Simulation summary

Within HSE06 hybrid DFT, Ba₃Th₃Sb₂As₄ [P-3m1] is found to have a calculated energy gap of 0.2 eV.
silver nitrite (AgNO₂) [Imm2] was studied in r2SCAN meta-GGA, where its formation energy per atom equals -0.1 eV/atom. In experiments on AgNO2 (Imm2), the formation enthalpy is -44.4 kJ/mol (298.15 K).
Within r2SCAN meta-GGA, LiSi₂P₃ [Imm2] is found to have a V/N of 19 Å3/atom.
Within GGA-PBEsol, Sc₂ON [R-3m] is found to have a square-wire resistivity ρ (w = 8 nm, T = 300 K) of 22.4 μΩ cm.
Within r2SCAN meta-GGA, LaNiGe [P-6m2] is found to have a V/N of 21 Å3/atom.
Within r2SCAN meta-GGA, NaLiAl [Imma] is found to have a formation energy per atom of 0.0 eV/atom.
V₃RhH [Pm-3m] was studied in r2SCAN+rVV10, where its ω_max(Γ) without LO-TO splitting equals 1251 1/cm, its minimum optical vibrational frequency equals 141 1/cm and its frequency of H vibrating in phase with its periodic images equals 1245 1/cm.
Within HSE06 hybrid DFT, bismuth oxysulfide (Bi₂O₂S) [Pnnm] is found to have a calculated energy gap of 1.6 eV.
sodium gallate (NaGaO₂) [I-42d] was studied in r2SCAN meta-GGA (remark: without LO-TO splitting), where its highest-frequency Γ mode without LO–TO splitting equals 738 1/cm.
Within r2SCAN meta-GGA, RbAgBi2O4 [P-3m1] is found to have a D_calc of 7.57 g/cm3.
Within r2SCAN meta-GGA, indium borate (InBO₃) [Pnnm] is found to have a D_calc of 5.12 g/cm3, a signed distance to the hull of all other phases (positive above) of 81 meV atom⁻¹ and a cohesive energy of 5.63 eV/atom.
Cu₂TiAl [Fm-3m] was studied in r2SCAN, from the Fermi surface, where its direction-averaged plasma frequency equals 4.88 eV.